| compound | symmetry | system | method | remark | result | experiment |
|---|---|---|---|---|---|---|
| B4NP2As | No. 8 | (0 1 0) slab, 4.6 Å thick film | GGA-PBEsol | - | surface energy 1.17 J/m² | - |
| Pt2MnSe6 | - | P_Se defect (next to 1 Mn and 2 Pt) in a sheet, site fraction 1/18 | PET-OMat-S (machine-learned potential) | - | substitution energy E_sub 0.87 eV | - |
| Y2Co2Ga | P4/mbm | neutral Co interstitial, 30-atom cell | HSE | - | DOS within ~0.4 eV of EF 0.418 states/eV per atom; spin polarization near the Fermi level -11.91 %; total magnetization of the cell 16.45 μ_B; largest local magnetic moment (spin contribution) 1.884 μ_B | - |
| AlGa5P2Sb4 | No. 1 | V_Ga^{0} defect (site 1 of 3), 24-atom supercell, elemental reference states | GGA-PBEsol | - | E_form 2.23 eV | - |
| Ti2CSb | No. 166 | B_C defect, site fraction 1/7 | r2SCAN+SOC | - | DOS within ~0.4 eV of EF 0.771 states/eV per atom | - |
| TiHfW2Si2Ge6 | No. 5 | - | LDA | doubtful: it includes the strain energy of another functional's geometry | energy of mixing ΔE_mix (reference states: WTiSiGe3 and WHfSiGe3, both in space group C2) 0.412 meV per atom | - |
| RhNi3 | P63/mmc | (0001) surface, 8.2 Å film | GGA-PBEsol | - | DOS within ~0.2 eV of EF 1.573 states/eV per atom; spin polarization near the Fermi level -60.83 %; largest local magnetic moment (spin contribution) 0.903 μ_B | - |
| MnS | No. 119 | - | r²SCAN | - | largest local magnetic moment (spin contribution) 4.267 μ_B | MnS (α, Fm-3m): ordered moment 5 μB (for Mn, 4.2 K) |
| Mg3Cd5Si4 | P-43m | - | GGA-PBEsol | - | computed E_gap 0.00 eV | - |
| NiAl5 | P-3m1 | (11-20) surface, 8.4 Å film | HSE | - | computed E_gap 0.00 eV | - |
| BiBa4P | No. 123 | V_Ba^{0} defect, 24-atom supercell, elemental reference states | WC | doubtful: it includes the strain energy of another functional's geometry | E_form -0.37 eV | - |
| SnPdRhHf | No. 216 | Sn_Rh^{0} defect, 32-atom supercell, elemental reference states | r²SCAN | - | E_form 2.93 eV | - |
| Al2Mn2V3 | No. 166 | (10-11) slab, 7.0 Å thick film | GGA-PBEsol | - | average nearest-neighbor distance ⟨dNN⟩ 2.379 Å; film thickness t from the outermost nuclear positions 6.412 Å; shortest interatomic distance d_min 2.302 Å | - |
| AgBaAsTe3 | No. 11 | K_Ba defect, site fraction 1/4 | r²SCAN | - | lattice constant a 9.107 Å; b lattice parameter 4.384 Å; c-axis lattice parameter 10.05 Å; average distance from the impurity site to the 10 nearest atoms 3.683 Å; atomic volume change ΔΩ/Ω0 1.633 % | - |
| Au2SnSb2 | R-3m | neutral Au vacancy, 35-atom cell, from the pure elements | r²SCAN | - | E_form 0.60 eV | - |
| ZrTi2NiSi4 | Pm | - | AM05 | - | DOS within ~0.4 eV of EF 0.597 states/eV per atom | - |
| ordered Cd0.75Zn0.25Te | No. 26 | (0 1 0) slab, 15.6 Å thick film | SOGGA | - | conduction band minimum below the vacuum level 4.03 eV | - |
| Pd4Mn | No. 87 | - | PET-OMat-S (machine-learned potential) | not the ground state | V/N 15.2 A^3/atom | - |
| Al2Ti6P | No. 189 | - | r²SCAN | - | computed E_gap 0.00 eV | - |
| InKCl3 | No. 146 | Cd_In defect (site 1 of 2), site fraction 1/8 | optB86b-vdW | - | computed largest eigenvalue gap in the neighborhood of the Fermi level 1.304 eV; computed energy of the lowest unoccupied state relative to the highest occupied state 0.000 eV | - |
| W3NbSe5Te3 | No. 156 | Li_i^{0} defect, 36 atoms per supercell | HSE | - | DOS within ~0.4 eV of EF 0.229 states/eV per atom | - |
| Pb3GeSi14C2 | No. 6 | - | HSE | doubtful: it includes the strain energy of another functional's geometry | ΔEf 0.39 eV per atom | - |
| TlMgO6I | No. 149 | (11-20) slab, 10.4 Å thick film | optPBE-vdW | doubtful: it includes the strain energy of another functional's geometry | surface energy 1.20 J/m² | - |
| AlIrMnNb | No. 216 | (1 1 0) slab, 4.3 Å thick film | PBEsol+SOC | - | DOS within ~0.2 eV of EF 1.037 states/eV per atom; largest local magnetic moment (spin contribution) 2.445 μ_B; largest orbital moment magnitude on any atom 0.028 μ_B | - |